DFT results

We ran r²SCAN+rVV10 on Se8S2Cl4 [P1] and found that its mass per unit volume is 3.57 g/cm³ and its energy of cohesion is 2.46 eV/atom. We ran r²SCAN+D4 on PCl3 [Pnma] and found that its mass per unit volume is 2.00 g/cm³ and its decomposition energy (negative if stable) is -97 meV per atom. We ran r²SCAN+rVV10 on Ca2SeS [R-3m] and found that its mass per unit volume is 3.27 g/cm³, its decomposition energy (negative if stable) is 7 meV per atom and its energy of cohesion is 4.96 eV/atom. We ran r²SCAN+U+rVV10 on AuFeCs2Cl6 [I4/mmm] and found that its mass per unit volume is 4.49 g/cm³ and its decomposition energy (negative if stable) is 66 meV per atom. When TiCs2SiO5 [C2] is calculated with r2SCAN, the mass per unit volume is 3.86 g/cm³, the decomposition energy (negative if stable) is 36 meV per atom and the energy of cohesion is 5.55 eV/atom. We ran r²SCAN+rVV10 on Rb3Pt2Sc3S10 [C2/m] and found that its mass per unit volume is 4.10 g/cm³, its decomposition energy (negative if stable) is 29 meV per atom and its energy of cohesion is 4.70 eV/atom. When FeRa3O5 [Ibam] is calculated with r2SCAN, the mass per unit volume is 8.01 g/cm³, the decomposition energy (negative if stable) is -6 meV per atom and the energy of cohesion is 4.98 eV/atom. When CdBiO2Cl [P21/m] is calculated with r2SCAN, the mass per unit volume is 6.79 g/cm³, the decomposition energy (negative if stable) is -31 meV per atom and the energy of cohesion is 3.45 eV/atom. We ran r2SCAN on Ir2ScKO6 [C2/m] and found that its mass per unit volume is 6.15 g/cm³, its decomposition energy (negative if stable) is 95 meV per atom and its energy of cohesion is 5.31 eV/atom. We ran r2SCAN on IrCa2Li [Fm-3m] and found that its mass per unit volume is 5.32 g/cm³, its decomposition energy (negative if stable) is 67 meV per atom, its energy of cohesion is 3.44 eV/atom and its total density of states (TDOS) at EF is 0.22 per eV per atom. We ran PBE on ReCaBa2O6 [I4/m] and found that its mass per unit volume is 6.61 g/cm³, its decomposition energy (negative if stable) is -59 meV per atom, its energy of cohesion is 5.76 eV/atom and its total density of states (TDOS) at EF is 0.44 per eV per atom. We ran r2SCAN on AgLi2F4 [P21/c] and found that its mass per unit volume is 3.83 g/cm³, its decomposition energy (negative if stable) is 62 meV per atom and its energy of cohesion is 3.68 eV/atom. We ran PBE on PtPd2Cs6 [Cmcm] and found that its mass per unit volume is 5.18 g/cm³, its decomposition energy (negative if stable) is 85 meV per atom and its energy of cohesion is 1.85 eV/atom. We ran r²SCAN+rVV10 on BaNH [I4mm] and found that its mass per unit volume is 4.92 g/cm³, its decomposition energy (negative if stable) is -82 meV per atom and its energy of cohesion is 3.91 eV/atom. When SnO2 [Imm2] is calculated with r2SCAN, the mass per unit volume is 6.96 g/cm³, the decomposition energy (negative if stable) is 139 meV per atom and the energy of cohesion is 4.71 eV/atom. Experiment gives SnO2 (P42/mnm) a cohesive energy of 1381.1 kJ/mol, or 4.7714 eV per atom (enthalpy of atomisation at 298.15 K). Experiment gives SnO2 (cassiterite, P42/mnm) a density of 7 g/cm³ (synthetic). We ran PBE on LuSbO2S [P2/c] and found that its mass per unit volume is 6.14 g/cm³, its decomposition energy (negative if stable) is 14 meV per atom and its energy of cohesion is 5.29 eV/atom.